Computed values

hexagonal Co6MoTi in #187 was studied in PBEsol, where its volume equals 11.0 Å³ per atom.